DFT results

Formula; Symmetry; Method; Theoretical Eg^dir [eV]
MgFeTiO4; P41; HSE; 2.76